DFT results

breaking of the Si-N bond by OH⁻(aq) in SiN_x modeled as the cluster Si(NHSiH3)2(NH2)-NH2, 3 further explicit waters, etchant at 1 mol/L, associative path by ωB97M-V/SMD//B3LYP-D4 (remark: this method missed its lab check; ωB97M-V's Si-N barriers are far below those from measured etch rates) => ΔE‡_elec(gas) contribution to ΔG‡ (25 °C) -68.7 kJ/mol, implicit-solvent correction to the activation free energy at 25 °C 58.0 kJ/mol, ZPE contribution to ΔG‡ at 25 °C 12.1 kJ/mol, thermal correction to ΔH‡ at 25 °C (ZPE not included) -2.9 kJ/mol, entropy correction (-TΔS) to the Gibbs activation energy at 25 °C 60.6 kJ/mol
wet-etch step in which H3PO4 and H3O⁺ in water jointly break the Si-O bond of the SiO2 cluster model Si(OSiH3)3-OH, 3 further explicit waters, etchant at 1 mol/L, its parts already together, associative path by ωB97M-V/SMD//B3LYP-D4 (remark: this method missed its lab check) => ΔE‡_elec(gas) contribution to ΔG‡ (25 °C) -57.6 kJ/mol, implicit-solvent correction to the activation free energy at 25 °C 51.6 kJ/mol, ZPE contribution to ΔG‡ at 25 °C 2.2 kJ/mol, thermal correction to ΔH‡ at 25 °C (ZPE not included) -2.5 kJ/mol, entropy correction (-TΔS) to the Gibbs activation energy at 25 °C 65.7 kJ/mol
aqueous cleavage of the Si-O bond of Si(C3H7)(OH)2-OSiH3 (a cluster model of a low-k film or a silane's monolayer) by water, 3 further explicit waters, in pure water, associative path by ωB97M-V/SMD//B3LYP-D4 (remark: this method missed its lab check) => ΔE‡_elec(gas) contribution to ΔG‡ (25 °C) 84.8 kJ/mol, implicit-solvent correction to the activation free energy at 25 °C -30.7 kJ/mol, ZPE contribution to ΔG‡ at 25 °C 6.0 kJ/mol, thermal correction to ΔH‡ at 25 °C (ZPE not included) -7.7 kJ/mol, entropy correction (-TΔS) to the Gibbs activation energy at 25 °C 62.2 kJ/mol
Si-N bond scission by aqueous HF in SiF3-NH2 (a model cluster for Si3N4), 3 further explicit waters, etchant at 1 mol/L, associative path by ωB97M-V/SMD//B3LYP-D4 (remark: this method missed its lab check; ωB97M-V's Si-N barriers are far below those from measured etch rates) => ΔE‡_elec(gas) contribution to ΔG‡ (25 °C) 92.7 kJ/mol, implicit-solvent correction to the activation free energy at 25 °C -9.2 kJ/mol, ZPE contribution to ΔG‡ at 25 °C -9.8 kJ/mol, thermal correction to ΔH‡ at 25 °C (ZPE not included) -0.6 kJ/mol, entropy correction (-TΔS) to the Gibbs activation energy at 25 °C -0.2 kJ/mol
reaction of H2O2 with GeCl2(OH)–OGeH3 (model compound for GeO2) in water that cleaves the Ge–O linkage but not the reagent's O–O bond, 3 further explicit waters, etchant at 1 mol/L, associative path by ωB97M-V/SMD//B3LYP-D4 (remark: this method missed its lab check) => ΔE‡_elec(gas) contribution to ΔG‡ (25 °C) -59.8 kJ/mol, implicit-solvent correction to the activation free energy at 25 °C 51.4 kJ/mol, ZPE contribution to ΔG‡ at 25 °C 6.6 kJ/mol, thermal correction to ΔH‡ at 25 °C (ZPE not included) -2.0 kJ/mol, entropy correction (-TΔS) to the Gibbs activation energy at 25 °C 59.0 kJ/mol
HF2⁻-induced Si–C bond scission in Si(OSiH3)3–CH3 (low-k OSG cluster model) in aqueous solution, 3 further explicit waters, etchant at 1 mol/L, associative path by ωB97M-V/SMD//B3LYP-D4 (remark: this method missed its lab check) => ΔE‡_elec(gas) contribution to ΔG‡ (25 °C) 68.5 kJ/mol, implicit-solvent correction to the activation free energy at 25 °C 30.6 kJ/mol, ZPE contribution to ΔG‡ at 25 °C 3.1 kJ/mol, thermal correction to ΔH‡ at 25 °C (ZPE not included) 0.0 kJ/mol, entropy correction (-TΔS) to the Gibbs activation energy at 25 °C 57.3 kJ/mol
Si–N bond cleavage in the silicon nitride cluster model Si(NHSiH3)3-NH2 by F⁻ with NH4⁺ in aqueous solution, 3 further explicit waters, etchant at 1 mol/L, its parts already together, associative path by ωB97M-V/SMD//B3LYP-D4 (remark: this method missed its lab check; ωB97M-V's Si-N barriers are far below those from measured etch rates) => ΔE‡_elec(gas) contribution to ΔG‡ (25 °C) -73.0 kJ/mol, implicit-solvent correction to the activation free energy at 25 °C 54.3 kJ/mol, ZPE contribution to ΔG‡ at 25 °C 9.6 kJ/mol, thermal correction to ΔH‡ at 25 °C (ZPE not included) 0.6 kJ/mol, entropy correction (-TΔS) to the Gibbs activation energy at 25 °C 53.6 kJ/mol
oxidation of the Si–H bond in the silicon cluster model SiH(SiH3)2–H by aqueous H2O2, 3 further explicit waters, etchant at 1 mol/L, multistep oxidation by ωB97M-V/SMD//B3LYP-D4 (remark: this method missed its lab check) => ΔE‡_elec(gas) contribution to ΔG‡ (25 °C) 77.5 kJ/mol, implicit-solvent correction to the activation free energy at 25 °C 24.5 kJ/mol, ZPE contribution to ΔG‡ at 25 °C -4.1 kJ/mol, thermal correction to ΔH‡ at 25 °C (ZPE not included) 1.2 kJ/mol, entropy correction (-TΔS) to the Gibbs activation energy at 25 °C 46.6 kJ/mol
the aqueous cleavage of the Sn-O bond of Sn(OH)3-OSn(OH)3 (a cluster model of SnO2) by OH⁻, no further explicit waters, etchant at 1 mol/L, hydrolysis by ωB97M-V/SMD//B3LYP-D4 (remark: this method missed its lab check; the metal has fewer neighbors than in many solids, so may react far more easily than its film; the metal may hold too few waters; with so few waters the separated reactants lie too high, so the etchant seems too reactive; ωB97M-V's barriers on metals are below measured ones; forms with a further bridge, which can be much lower, were left out) => ΔE‡_elec(gas) contribution to ΔG‡ (25 °C) 114.5 kJ/mol, implicit-solvent correction to the activation free energy at 25 °C -22.8 kJ/mol, ZPE contribution to ΔG‡ at 25 °C 3.0 kJ/mol, thermal correction to ΔH‡ at 25 °C (ZPE not included) -4.1 kJ/mol, entropy correction (-TΔS) to the Gibbs activation energy at 25 °C 8.2 kJ/mol
aqueous In-N scission with F⁻ as the etching species (In(OH)F(H2O)-NHIn(OH)2(H2O) cluster for InN), 3 further explicit waters, etchant at 1 mol/L, a path on which the metal first binds the new group by ωB97M-V/SMD//B3LYP-D4 (remark: this method missed its lab check; the metal has fewer neighbors than in many solids, so may react far more easily than its film; the metal may hold too few waters; ωB97M-V's barriers on metals are below measured ones; forms with a further bridge, which can be much lower, were left out) => ΔE‡_elec(gas) contribution to ΔG‡ (25 °C) 18.1 kJ/mol, implicit-solvent correction to the activation free energy at 25 °C 49.1 kJ/mol, ZPE contribution to ΔG‡ at 25 °C -2.5 kJ/mol, thermal correction to ΔH‡ at 25 °C (ZPE not included) -1.6 kJ/mol, entropy correction (-TΔS) to the Gibbs activation energy at 25 °C 2.1 kJ/mol
HF2⁻ attack with Si–N bond breaking at the Si(NH2)2-NH site of a Si(NH2)2NH(SiH2NH) ring cluster representing silicon nitride in aqueous medium, 3 further explicit waters, etchant at 1 mol/L, associative path by ωB97M-V/SMD//B3LYP-D4 (remark: this method missed its lab check; ωB97M-V's Si-N barriers are far below those from measured etch rates) => ΔE‡_elec(gas) contribution to ΔG‡ (25 °C) 14.2 kJ/mol, implicit-solvent correction to the activation free energy at 25 °C -35.9 kJ/mol, ZPE contribution to ΔG‡ at 25 °C 11.2 kJ/mol, thermal correction to ΔH‡ at 25 °C (ZPE not included) 2.4 kJ/mol, entropy correction (-TΔS) to the Gibbs activation energy at 25 °C 46.3 kJ/mol
Si-Si bond oxidation by Br2 in water (silicon cluster model Si(SiH3)2(OH)-SiH3), 3 further explicit waters, etchant at 1 mol/L, one-step oxidation by ωB97M-V/SMD//B3LYP-D4 (remark: this method missed its lab check) => ΔE‡_elec(gas) contribution to ΔG‡ (25 °C) -31.3 kJ/mol, implicit-solvent correction to the activation free energy at 25 °C 41.5 kJ/mol, ZPE contribution to ΔG‡ at 25 °C 9.0 kJ/mol, thermal correction to ΔH‡ at 25 °C (ZPE not included) -2.4 kJ/mol, entropy correction (-TΔS) to the Gibbs activation energy at 25 °C 63.2 kJ/mol
oxidation of the Si-Si bond in the silicon cluster model Si(OH)3-SiH3 by aqueous H2O2/HCl, 3 further explicit waters, etchant at 1 mol/L, its parts already together, multistep oxidation by ωB97M-V/SMD//B3LYP-D4 (remark: this method missed its lab check) => ΔE‡_elec(gas) contribution to ΔG‡ (25 °C) 9.5 kJ/mol, implicit-solvent correction to the activation free energy at 25 °C 25.0 kJ/mol, ZPE contribution to ΔG‡ at 25 °C 1.0 kJ/mol, thermal correction to ΔH‡ at 25 °C (ZPE not included) -2.1 kJ/mol, entropy correction (-TΔS) to the Gibbs activation energy at 25 °C 57.0 kJ/mol
Ge-H cleavage by HF2⁻(aq) in GeF3-H, 3 further explicit waters, etchant at 1 mol/L, associative path by ωB97M-V/SMD//B3LYP-D4 (remark: this method missed its lab check; ωB97M-V's barriers for Ge and SiGe are far above those from measured etch rates) => ΔE‡_elec(gas) contribution to ΔG‡ (25 °C) 77.8 kJ/mol, implicit-solvent correction to the activation free energy at 25 °C -14.6 kJ/mol, ZPE contribution to ΔG‡ at 25 °C -7.8 kJ/mol, thermal correction to ΔH‡ at 25 °C (ZPE not included) -1.6 kJ/mol, entropy correction (-TΔS) to the Gibbs activation energy at 25 °C 3.3 kJ/mol
cleavage of the Al–O bond by HCl in water for the Al(OH)2(H2O)-OAl(OH)2(H2O) cluster model of Al2O3, 3 further explicit waters, etchant at 1 mol/L, its parts already together, a path on which the metal first binds the new group by ωB97M-V/SMD//B3LYP-D4 (remark: this method missed its lab check; the metal has fewer neighbors than in many solids, so may react far more easily than its film; the metal may hold too few waters; ωB97M-V's barriers on metals are below measured ones; forms with a further bridge, which can be much lower, were left out) => ΔE‡_elec(gas) contribution to ΔG‡ (25 °C) 22.5 kJ/mol, implicit-solvent correction to the activation free energy at 25 °C 40.7 kJ/mol, ZPE contribution to ΔG‡ at 25 °C -3.3 kJ/mol, thermal correction to ΔH‡ at 25 °C (ZPE not included) -2.5 kJ/mol, entropy correction (-TΔS) to the Gibbs activation energy at 25 °C 4.6 kJ/mol
aqueous-phase hydrolysis by H2O of the Si–O bond of the SiO_xN_y model cluster Si(NHSiH3)2(OH)-OSiH3, 3 further explicit waters, in pure water, associative path by ωB97M-V/SMD//B3LYP-D4 (remark: this method missed its lab check) => ΔE‡_elec(gas) contribution to ΔG‡ (25 °C) 15.6 kJ/mol, implicit-solvent correction to the activation free energy at 25 °C -3.6 kJ/mol, ZPE contribution to ΔG‡ at 25 °C 17.6 kJ/mol, thermal correction to ΔH‡ at 25 °C (ZPE not included) -8.7 kJ/mol, entropy correction (-TΔS) to the Gibbs activation energy at 25 °C 66.2 kJ/mol
Si-Si bond-breaking attack of HF2⁻(aq) on the Si(OH)3-SiH3 cluster model of silicon, 6 further explicit waters, etchant at 1 mol/L, associative path by ωB97M-V/SMD//B3LYP-D4 (remark: this method missed its lab check) => ΔE‡_elec(gas) contribution to ΔG‡ (25 °C) -41.8 kJ/mol, implicit-solvent correction to the activation free energy at 25 °C 49.1 kJ/mol, ZPE contribution to ΔG‡ at 25 °C 3.3 kJ/mol, thermal correction to ΔH‡ at 25 °C (ZPE not included) -0.5 kJ/mol, entropy correction (-TΔS) to the Gibbs activation energy at 25 °C 53.3 kJ/mol
aqueous cleavage of the Ga-O bond of Ga(OH)2(H2O)-OZn(OH)(H2O)2 (a cluster model of an oxide of In, Ga, Zn or Sn, such as IGZO or ITO) by HF2⁻, 3 further explicit waters, etchant at 1 mol/L, a path on which the metal first binds the new group by ωB97M-V/SMD//B3LYP-D4 (remark: this method missed its lab check; the metal has fewer neighbors than in many solids, so may react far more easily than its film; the metal may hold too few waters; ωB97M-V's barriers on metals are below measured ones; forms with a further bridge, which can be much lower, were left out) => ΔE‡_elec(gas) contribution to ΔG‡ (25 °C) 37.0 kJ/mol, implicit-solvent correction to the activation free energy at 25 °C -2.1 kJ/mol, ZPE contribution to ΔG‡ at 25 °C -4.1 kJ/mol, thermal correction to ΔH‡ at 25 °C (ZPE not included) 0.1 kJ/mol, entropy correction (-TΔS) to the Gibbs activation energy at 25 °C -2.6 kJ/mol
aqueous Si-O scission with F⁻ as the etching species (Si(OH)F2-OSiH3 cluster for SiO2), 1 further explicit water, etchant at 1 mol/L, associative path by ωB97M-V/SMD//B3LYP-D4 (remark: this method missed its lab check; with so few waters the separated reactants lie too high, so the etchant seems too reactive) => ΔE‡_elec(gas) contribution to ΔG‡ (25 °C) 58.0 kJ/mol, implicit-solvent correction to the activation free energy at 25 °C 32.7 kJ/mol, ZPE contribution to ΔG‡ at 25 °C -7.1 kJ/mol, thermal correction to ΔH‡ at 25 °C (ZPE not included) -0.1 kJ/mol, entropy correction (-TΔS) to the Gibbs activation energy at 25 °C -2.7 kJ/mol
Si cluster model SiH2(SiH3)-H undergoing Si-H oxidation by aqueous HO2⁻, 3 further explicit waters, etchant at 1 mol/L, multistep oxidation by ωB97M-V/SMD//B3LYP-D4 (remark: this method missed its lab check) => ΔE‡_elec(gas) contribution to ΔG‡ (25 °C) -24.1 kJ/mol, implicit-solvent correction to the activation free energy at 25 °C 60.2 kJ/mol, ZPE contribution to ΔG‡ at 25 °C 2.0 kJ/mol, thermal correction to ΔH‡ at 25 °C (ZPE not included) 1.0 kJ/mol, entropy correction (-TΔS) to the Gibbs activation energy at 25 °C 45.6 kJ/mol
oxidation of the Si-Si bond in the silicon cluster model Si(SiH3)2(OH)-SiH3 by aqueous H2O2/HCl, 3 further explicit waters, etchant at 1 mol/L, its parts already together, multistep oxidation by ωB97M-V/SMD//B3LYP-D4 (remark: this method missed its lab check) => ΔE‡_elec(gas) contribution to ΔG‡ (25 °C) 73.7 kJ/mol, implicit-solvent correction to the activation free energy at 25 °C -18.4 kJ/mol, ZPE contribution to ΔG‡ at 25 °C 2.2 kJ/mol, thermal correction to ΔH‡ at 25 °C (ZPE not included) -2.3 kJ/mol, entropy correction (-TΔS) to the Gibbs activation energy at 25 °C 60.5 kJ/mol
Ge–H bond oxidation in GeH(GeH3)2-H (Ge cluster model) by aqueous HO2⁻, 4 further explicit waters, etchant at 1 mol/L, one-step oxidation by ωB97M-V/SMD//B3LYP-D4 (remark: this method missed its lab check; B3LYP-D4 and ωB97M-V disagree, so the saddle may be misplaced; probably too high, as this functional overestimates saddles with a long O-O bond; ωB97M-V's barriers for Ge and SiGe are far above those from measured etch rates) => ΔE‡_elec(gas) contribution to ΔG‡ (25 °C) 81.5 kJ/mol, implicit-solvent correction to the activation free energy at 25 °C 5.0 kJ/mol, ZPE contribution to ΔG‡ at 25 °C -4.9 kJ/mol, thermal correction to ΔH‡ at 25 °C (ZPE not included) 3.6 kJ/mol, entropy correction (-TΔS) to the Gibbs activation energy at 25 °C 46.0 kJ/mol
aqueous cleavage of the Si-Si bond of SiH3-SiH3 (a cluster model of silicon) by HF2⁻ with NH4⁺, 3 further explicit waters, etchant at 1 mol/L, its parts already together, associative path by ωB97M-V/SMD//B3LYP-D4 (remark: this method missed its lab check) => ΔE‡_elec(gas) contribution to ΔG‡ (25 °C) 83.8 kJ/mol, implicit-solvent correction to the activation free energy at 25 °C -26.1 kJ/mol, ZPE contribution to ΔG‡ at 25 °C 4.1 kJ/mol, thermal correction to ΔH‡ at 25 °C (ZPE not included) 4.0 kJ/mol, entropy correction (-TΔS) to the Gibbs activation energy at 25 °C 37.1 kJ/mol
aqueous Si-O scission with F⁻ as the etching species (Si(OSiH3)3-OH cluster for SiO2), 3 further explicit waters, etchant at 1 mol/L, associative path by ωB97M-V/SMD//B3LYP-D4 (remark: this method missed its lab check) => ΔE‡_elec(gas) contribution to ΔG‡ (25 °C) -37.5 kJ/mol, implicit-solvent correction to the activation free energy at 25 °C 62.6 kJ/mol, ZPE contribution to ΔG‡ at 25 °C -0.2 kJ/mol, thermal correction to ΔH‡ at 25 °C (ZPE not included) -4.2 kJ/mol, entropy correction (-TΔS) to the Gibbs activation energy at 25 °C 69.5 kJ/mol
the aqueous cleavage of the Ge-H bond of Ge(GeH3)2F-H (a cluster model of germanium) by HF2⁻, 3 further explicit waters, etchant at 1 mol/L, associative path by ωB97M-V/SMD//B3LYP-D4 (remark: this method missed its lab check; ωB97M-V's barriers for Ge and SiGe are far above those from measured etch rates) => ΔE‡_elec(gas) contribution to ΔG‡ (25 °C) 7.7 kJ/mol, implicit-solvent correction to the activation free energy at 25 °C 53.1 kJ/mol, ZPE contribution to ΔG‡ at 25 °C 2.2 kJ/mol, thermal correction to ΔH‡ at 25 °C (ZPE not included) 1.3 kJ/mol, entropy correction (-TΔS) to the Gibbs activation energy at 25 °C 53.8 kJ/mol
aqueous oxidation of the Si-H bond of Si(SiH3)2F-H (a cluster model of silicon) by H2O2 with HF, 3 further explicit waters, etchant at 1 mol/L, its parts already together, one-step oxidation by ωB97M-V/SMD//B3LYP-D4 (remark: this method missed its lab check) => ΔE‡_elec(gas) contribution to ΔG‡ (25 °C) 72.8 kJ/mol, implicit-solvent correction to the activation free energy at 25 °C -17.2 kJ/mol, ZPE contribution to ΔG‡ at 25 °C -1.3 kJ/mol, thermal correction to ΔH‡ at 25 °C (ZPE not included) 1.6 kJ/mol, entropy correction (-TΔS) to the Gibbs activation energy at 25 °C 47.2 kJ/mol
aqueous Si-N acid hydrolysis of Si(NH2)3-NHSiH3 (SiN cluster model) with H3O⁺, 3 further explicit waters, etchant at 1 mol/L, associative path by ωB97M-V/SMD//B3LYP-D4 (remark: this method missed its lab check; probably overstates the barrier, as another protonated group would leave first; another path, with a much lower barrier, may be taken instead; ωB97M-V's Si-N barriers are far below those from measured etch rates) => ΔE‡_elec(gas) contribution to ΔG‡ (25 °C) 77.8 kJ/mol, implicit-solvent correction to the activation free energy at 25 °C -12.8 kJ/mol, ZPE contribution to ΔG‡ at 25 °C -8.6 kJ/mol, thermal correction to ΔH‡ at 25 °C (ZPE not included) -4.8 kJ/mol, entropy correction (-TΔS) to the Gibbs activation energy at 25 °C 11.1 kJ/mol
acidic hydrolysis of [PH(O)2-F]⁻ at the P-F bond by H3O⁺(aq), 3 further explicit waters, etchant at 1 mol/L, associative path by ωB97M-V/SMD//B3LYP-D4 (remark: this method missed its lab check; probably too high, as the hydronium must stay beside the bond) => ΔE‡_elec(gas) contribution to ΔG‡ (25 °C) -430.5 kJ/mol, implicit-solvent correction to the activation free energy at 25 °C 455.3 kJ/mol, ZPE contribution to ΔG‡ at 25 °C 6.4 kJ/mol, thermal correction to ΔH‡ at 25 °C (ZPE not included) -6.0 kJ/mol, entropy correction (-TΔS) to the Gibbs activation energy at 25 °C 62.9 kJ/mol
breaking of the Si-N bond by HF2⁻(aq) in SiN_x modeled as the cluster Si(OH)3-NHSiH3, 3 further explicit waters, etchant at 1 mol/L, associative path by ωB97M-V/SMD//B3LYP-D4 (remark: this method missed its lab check; ωB97M-V's Si-N barriers are far below those from measured etch rates) => ΔE‡_elec(gas) contribution to ΔG‡ (25 °C) -72.7 kJ/mol, implicit-solvent correction to the activation free energy at 25 °C 50.6 kJ/mol, ZPE contribution to ΔG‡ at 25 °C 16.9 kJ/mol, thermal correction to ΔH‡ at 25 °C (ZPE not included) -6.8 kJ/mol, entropy correction (-TΔS) to the Gibbs activation energy at 25 °C 68.6 kJ/mol
Si–O bond cleavage in Si(OH)F2-OSiH3 (a cluster model of SiO2) by H2PO4⁻ in aqueous solution, 3 further explicit waters, etchant at 1 mol/L, associative path by ωB97M-V/SMD//B3LYP-D4 (remark: this method missed its lab check) => ΔE‡_elec(gas) contribution to ΔG‡ (25 °C) 11.5 kJ/mol, implicit-solvent correction to the activation free energy at 25 °C 43.7 kJ/mol, ZPE contribution to ΔG‡ at 25 °C -15.0 kJ/mol, thermal correction to ΔH‡ at 25 °C (ZPE not included) 0.7 kJ/mol, entropy correction (-TΔS) to the Gibbs activation energy at 25 °C -3.1 kJ/mol
acidic hydrolysis of SiH2(SiH3)–Br (a cluster model for Si after halogen-based etching) at its Si–Br bond by H3O⁺ in water, 3 further explicit waters, etchant at 1 mol/L, associative path by ωB97M-V/SMD//B3LYP-D4 (remark: this method missed its lab check; rough, as its top isn't a saddle; probably too high, as the hydronium must stay beside the bond) => ΔE‡_elec(gas) contribution to ΔG‡ (25 °C) 70.3 kJ/mol, implicit-solvent correction to the activation free energy at 25 °C -74.3 kJ/mol, ZPE contribution to ΔG‡ at 25 °C 7.1 kJ/mol, thermal correction to ΔH‡ at 25 °C (ZPE not included) -0.2 kJ/mol, entropy correction (-TΔS) to the Gibbs activation energy at 25 °C 51.4 kJ/mol
the aqueous cleavage of the Si-Si bond of Si(OH)3-SiH3 (a cluster model of silicon) by NH3, 3 further explicit waters, etchant at 1 mol/L, associative path by ωB97M-V/SMD//B3LYP-D4 (remark: this method missed its lab check) => ΔE‡_elec(gas) contribution to ΔG‡ (25 °C) 47.2 kJ/mol, implicit-solvent correction to the activation free energy at 25 °C -17.5 kJ/mol, ZPE contribution to ΔG‡ at 25 °C 10.0 kJ/mol, thermal correction to ΔH‡ at 25 °C (ZPE not included) -2.8 kJ/mol, entropy correction (-TΔS) to the Gibbs activation energy at 25 °C 58.1 kJ/mol